DFT results

* GaLuTe3 (No. 36): rVV10 formation energy per atom -0.75 eV/atom